First-principles data

compound, symmetry, case, theory, remark, result
gas-phase reaction of CuI with (CH3)2NNH2 giving Cu(CH3N(CH3)NH) and HI, -, -, ωB97X-D3(BJ), -, newly formed Cu–N bond distance in product 1 1.88 angstrom; Mayer bond order between the newly bonded Cu and N atoms in the first product 1.05; Hirshfeld charge of Cu in the first product 0.27 e; r_H–I (new bond in product 2) 1.61 angstrom; Mayer bond order (MBO) of the newly formed H–I bond in the second product 0.99
Si(100)-(2×1) with the dangling bond of every dimer atom saturated by one Cl, -, "I atom (bonded to Si of the surface) of reacted TiI4 (split into ClI3Ti (with Cl from the slab, with no bond to the surface) and I (on Si)), coverage 0.85 × 10¹⁴ cm⁻²", PBEsol ΔSCF on r2SCAN+rVV10 geometries, "its lab check passed, but had no case like this; other products may be lower", "I 3d5/2 BE (vs. E_vac of the adsorbate-free surface, one-point calibration to experiment) 624.95 eV"
4H-SiC, -, "B–Ge defect pair (BC–GeSi), 4H polytype, charge 0, spin 1/2, on the hexagonal site of Si and the quasi-cubic site of C, about C1 symmetry, nucleus: Ge with 3 C at 1.94 to 1.99 Å and 1 B at 2.01 Å, part of the defect, 2.01 Å from the atom with the most spin", PBEsol on HSE06 geometries, -, C_Q(⁷³Ge) -23.8 MHz; site spin magnetisation (Voronoi-cell integration) 0.050 electrons
excess nitrogen atom in a-W64B20N16, -, "mean of the supercells, without zero-point correction", r2SCAN, "not checked against measurements; a site's energy may be too low, if the glass itself settled; a most stable site has a host atom moved to another place, and a lower one may have been missed; a cell of the glass isn't fully settled; the settled glass's own saddles weren't calculated, which makes the barrier unsure; exchange with the host's own atoms wasn't searched, and may be easier; for H in metallic glasses such barriers are mostly above the measured ones; a learned potential made the glass", activation energy for diffusion Q_d 2.47 eV
the gas-phase dissociation In(OH)(Me-amd)2⁻ (rearranged) → In(OH)(Me-amd)⁻ + Me-amd, -, "Me-amd: N,N'-dimethylacetamidinato", ωB97M-V//ωB97X-D3(BJ), not checked against measurements, energy of dissociation at 0 K 1.61 eV
reaction ScCp2Cl* → ScCp2* + Cl* on Sc/Si-terminated ScSi(010) (axes c < a < b), -, -, optB88-vdW//rev-vdW-DF2, the same calculation in rev-vdW-DF2 missed its lab check, "forward barrier E_a,fwd, referenced to the adsorbed reactant 0.26 eV; transition-state energy referenced to the vapor-phase reactant -2.32 eV"
ordered Ga0.5Al0.5Sb, #115, "C substitutional on Al (CAl), atomically ordered alloy", HSE06, "spin-orbit coupling matters here, and is left out; this method missed its lab check", (0/+) donor level above the valence band 0.73 eV; (0/+) donor level below the conduction band 0.37 eV
N on O's site near the interface of amorphous Al2O3 on amorphous InGaZnO4, -, "5.2 Å into the amorphous Al2O3 from interface 2, at a site bonded to 3 Al", HSE06, one site in one model; a nearby site is lower; a lower state of another sort isn't counted; includes a wider rearrangement of the stack; not converged with the cell's size; an unsure charge correction; this method missed its lab check, "E_t − E_v (+4/0), a-Al2O3 1.99 eV; energy from the +4/0 transition level up to the amorphous Al2O3 CBM 3.44 eV"
"hydroxylated HfO2 (monoclinic) (-111), 2.3 terminal + 2.3 bridging OH/nm^2", -, "reaction O-H* + Sb(OEt)3 → O-Sb(OEt)2* + EtOH (first ligand exchange), 1.31 nm² slab cell", r2SCAN+rVV10, not checked against measurements, "reaction energy at the most stable site found, from separated reactants to separated products -1.80 eV"
rhombohedral Bi2Te3, -, Ta interstitial (Ta_i), HSE06, a lower state may be missing; a further charge may be stable; this method missed its lab check, lowest thermodynamically stable charge state 0.00 e
"vacancy-compensated Zr-doped Al0.75Sc0.25N in the layered hexagonal phase, kept flat, with 6.25% Zr and 2.08% vacancies per cation site", -, "in-plane lattice fixed to that of wurtzite (0001) at +3% biaxial strain, one Al32Sc12Zr3N48 special quasirandom structure", r2SCAN+rVV10, -, "volume per cation 21.53 Å3; unit-cell c/a ratio 1.295; (σ_xx + σ_yy)/2 with z along the plane normal, tensile positive -6.2 GPa"
a Ge dangling bond (backed by three Ge) near the interface of Al2O3 on Ge(001), -, "0.7 Å into the Ge from interface 1, the upper (001) face of Ge against Al2O3, total charge 0, reaction: Ge-H + H2O → Ge-OH + H2", HSE06, one path at one site in one model; an end point may not be fully relaxed; not checked against measurements, "energy of the reaction end point, taking the isolated charge-neutral passivated site plus H2O(g) as zero 0.75 eV"
borophosphosilicate glass (BPSG) with 3 B and 2 P atoms per 14 Si atoms (Si28B6P4O75 cell), -, "reaction P-O + HCl → P-Cl + H-O of one molecule with one P-O bond, activated complex at one representative 1.57 Å bond, target P linked to 4 O, leaving-group O linked to 1 P and 1 Si at 123° to that bond", r2SCAN+rVV10, the glass is a bond-switching model, imag. freq. (rest of host fixed) 50 1/cm; leaving-group distance d(P–O_lg) at the attacked P 1.85 angstrom; r(P_attacked–Cl_molecule) 2.65 angstrom; r(Cl_mol···H_transferred) 1.74 angstrom; leaving O–transferred H separation 1.05 angstrom
1L CuSbP2Se6 (CuInP2S6 prototype), -, "P↑, relaxed from a polar initial configuration", r2SCAN, not checked against measurements, lattice parameter 6.560 angstrom; thickness between the outermost atomic planes 3.58 angstrom; out-of-plane 2D polarization (positive upward) 2 pC/m; ΔV (vacuum above minus vacuum below) 0.226 V
Si-alloyed polar Pca2₁ Hf0.25Zr0.75O2 with Si on 6.25% of cation sites, -, "no applied stress, random alloy modelled by one Zr23Hf7Si2O64 SQS, single-domain, axis convention: 1 the longest axis, 3 parallel to P on the fluorite-referenced branch", HSE06, not checked against measurements; the polar phase is strongly distorted; a more distorted form of the stress-free polar phase is lower, "d33,f (clamped film, along c) -6.25 pm/V"
InP, F-43m, "Al on In's site at the In core of the 30° Shockley partial, Burgers vector 1/6⟨112⟩, line along ⟨110⟩, glide plane (111), core structure: glide set, with its core atoms paired along the line, one defect per 16.7 Å of line", r2SCAN, -, "shortest bond length of Al at the dislocation core in the 0 charge state 2.35 angstrom; Löwdin Q(Al), core site, charge state 0 0.42 e; distance r from the core center, most stable site, charge state 0 4.2 angstrom; excess Voronoi volume of its most stable site in the clean dislocation core, for charge state 0 -1.8 %"
"NH2/NH-terminated β-Si3N4(10-10) (4.5 NH2/nm², 4.5 NH/nm²)", -, "etch step (*N)2SiF2 + HF(g) → (*N)SiF3 + *NH (HF breaking the Si-N back bond; once the site has reacted with 1 HF), periodic slab with a lateral area of 1.32 nm²", HSE06-D3(BJ)//r2SCAN+rVV10, -, "calculated pre-reaction bandgap of the thin slab with surface states 4.73 eV; E_HOMO (slab, before reaction, vs. vacuum) -5.59 eV; vacuum-referenced lowest unoccupied eigenvalue of the slab prior to the step -0.86 eV; calculated HOMO–LUMO gap of the thin slab at the transition state, including surface states 4.90 eV; calculated E_g of the thin slab with adsorbed products, surface states included 4.68 eV"
regular O atom (as a self-trapping site) near the interface of amorphous Al2O3 on amorphous InGaZn4O7, -, "at a depth of 1.8 Å in amorphous Al2O3 from interface 1, 2-fold coordinated by Al", HSE06, one site in one model; shallow levels aren't counted, thermodynamically stable charge state for all Fermi levels in the gap of amorphous InGaZn4O7 0.00 e
O vacancy decorated with 2 F atoms near the (001) interface of monoclinic HfO2 on amorphous SiO2, -, "in the amorphous SiO2, 6.2 Å away from interface 1", r2SCAN, one site in one model; not checked against measurements, "passivation reaction energy (negative if exothermic) exchanging atoms with F2 molecules (Fermi level at mid-gap of monoclinic HfO2) -9.03 eV; passivation reaction energy (negative if exothermic) from 2 HF, releasing H2 (Fermi level at mid-gap of monoclinic HfO2) -3.40 eV"
ordered Mg0.75Cd0.25Te, #215, "Gd substitutional on Mg (GdMg), atomically ordered alloy", DD-RSH-CAM, -, distance between Gd and its nearest neighbor Te in the -1 charge state 2.97 angstrom; magnitude of the Gd displacement from its lattice site for defect charge -1 0.33 angstrom
gas-phase ion-pair formation e⁻ + YCl2(NHtBu) → YCl2⁻ + NHtBu⁺ (rearranged) + e⁻, -, -, r2SCAN-D4//ωB97X-D3(BJ), not checked against measurements, thermodynamic energy threshold E_thr at 0 K 7.79 eV
GaAs, F-43m, "C on Ga's site at the As core of the perfect 60° dislocation, Burgers vector 1/2⟨110⟩, line along ⟨110⟩, glide plane (111), core structure: glide set, with a 5/7 ring and a single period, one defect per 16.0 Å of line", r2SCAN, "this method missed its lab check in Si; includes the potential of a charged line, which depends on the cell", binding energy to the dislocation in charge state +1 (positive = attractive) 1.33 eV
rutile GeO2, -, "F–Ga defect pair (FO–GaGe), charge 0, atom: O with 2 Ge at 1.86 Å and 1 Ga at 1.93 Å, 1.9 Å from the defect", HSE06 ΔSCF on r2SCAN geometries, such values missed their lab check, O 1s core-electron binding energy shift (ΔCEBE) relative to the pristine lattice -0.44 eV
V_O + 2 H near the a-SiO2/a-InGaZnO4 interface, -, "in the amorphous InGaZnO4, 2.2 Å away from interface 2", r2SCAN, one site in one model; the defect moves or rebonds away from this site; an unsure charge correction; a lower structure may be missing; the passivant doesn't stay bonded at the defect; includes a wider rearrangement of the stack; not checked against measurements, "passivation energy gain relative to 2 free H atoms (positive = bound), for charge +2 both with and without the added atoms 5.42 eV"
α-cristobalite SiO2(101) with a single-silanol density of 4.9 nm⁻², -, "reaction O-W(NtBu)2(NMe2)* + H → O-W(NtBu)2(NMeCH2)* + H2 (hydrogen abstraction by a radical; following O-H* + W(NtBu)2(NMe2)2 → O-W(NtBu)2(NMe2)* + HNMe2; the grafted W is bonded to one O of the surface), periodic cell with a 1.63 nm² cross section", r2SCAN+rVV10, -, "calculated pre-reaction bandgap of the thin slab with surface states included 4.19 eV; calculated HOMO–LUMO gap of the thin slab at the TS (including surface states) 2.07 eV; calculated band gap of the thin slab after the reaction step (surface states included, any gas-phase product removed) 1.56 eV"
bare Mo(110) surface, -, "ordered monolayer of the thiol C6HF5S (R-SH → RS* + ½ H2, R = pentafluorophenyl), 2.86 molecules/nm², 1 per cell", r2SCAN+rVV10 on rev-vdW-DF2 geometries, not checked against measurements, φ (uncoated substrate) 4.76 eV
solid La(C12H24N3)3 (C12H24N3 has SMILES CC(C)N=C([N-]C(C)C)N1CCCCC1), -, "molecular solid, P-1, 2 f.u. per primitive cell, assumed isostructural with the cerium analogue", rev-vdW-DF2, -, mass density 1.236 g/cm3
amorphous Ga-Zn-O with Ga:Zn = 5:1, -, "O atom (of a hydroxyl; neighbours Ga at 1.92 Å (which has 5 O), Ga at 1.95 Å (4 O); H at 0.989 Å; 0.99 Å from the defect) at interstitial H (charge +1; as a hydroxyl; nearest metals Ga at 2.4 Å, Ga at 2.4 Å, Ga at 2.4 Å, Ga at 2.5 Å and Ga at 2.9 Å), 1 eV broadening, energies calibrated against the measured ZnO peak", r2SCAN with half a core hole, not checked against measurements; a learned potential made the glass, absolute height of the 1st of 2 peaks in the oxygen K-edge absorption spectrum 0.68 Mb; O K-edge absorption cross section at the 2nd of 2 peaks 1.79 Mb
HCOOH* → HCOO* + H* on Ir(111) at a MeCp precoverage of 1.9 nm⁻², -, simulation cell of 1.61 nm² in the surface plane, r2SCAN+rVV10//rev-vdW-DF2, the same calculation in rev-vdW-DF2 missed its lab check on clean surfaces' barriers; any barrier to entering the layer is left out, transition-state energy referenced to the vapor-phase reactant -0.64 eV
amorphous In-Ga-Zn oxide (In:Ga:Zn = 3:1:2), -, "O atom (neighbours Ga at 1.90 Å (which has 4 O), Zn at 1.98 Å (4 O), In at 2.13 Å (5 O); 1.72 Å from the defect) at an O vacancy (charge +2; the missing O was bonded to 3 In and 1 Ga; nearest metals Ga at 2.2 Å, In at 2.3 Å, In at 2.4 Å, In at 2.5 Å and Zn at 3.2 Å), 1 eV broadening, energy scale calibrated to ZnO's measured peak", LAK with a full core hole on r2SCAN geometries, not checked against measurements; a learned potential made the glass, "absolute height of the 1st of 5 peaks in the oxygen K-edge absorption spectrum 1.41 Mb; O K-edge absorption cross section at the 2nd of 5 peaks 0.53 Mb; maximum cross-section of the 3rd of 5 peaks in the O K-edge absorption spectrum 0.53 Mb; σ_peak (O K-edge, peak 4 of 5) 0.35 Mb; σ_peak (O K-edge, peak 5 of 5) 0.39 Mb"
hydroxylated anatase TiO2(001) surface with a terminal OH density of 4.7 nm⁻², -, "reaction OH* + phenol → OPh* + H2O (surface group's replacement), 1.28 nm² slab cell", transition-state theory on r2SCAN+rVV10, not checked against measurements; the products lie above the transition state, "lg(k/s⁻¹), adsorbed state → TS, at 400 °C 9.4"
amorphous In-Zn oxide (In:Zn = 1:2), -, "11 O atoms (those within 4 Å of the defect) at interstitial H (charge -1; as H on metal; nearest metals Zn at 1.6 Å, Zn at 1.8 Å, Zn at 2.5 Å, In at 2.9 Å and Zn at 3.3 Å)", r2SCAN, "not checked against measurements; a learned potential made the glass; usually not the lowest form at this charge; without the cell's charged background, about 0.2 eV higher per unit of positive charge", initial-state ⟨E_B(defect) − E_B(no defect)⟩ for the O 1s level of the same atoms 0.05 eV